BEEF-vdW predicts that vanadium on the indium site (site 2 of 2) in super-Cmcm indium monoantimonide (1 in 12) (remark: doubtful: it includes the strain energy of another functional's geometry) has a substitution energy of 1.0 eV.
MACE-MPA-0 (machine-learned potential) predicts that Ga1 S4 Tl3 [I422] (remark: doubtful: the cell and its end members may not have kept one structure) has a mixing energy relative to TlS and GaS in the I4/mcm structure of 154.2 meV per atom.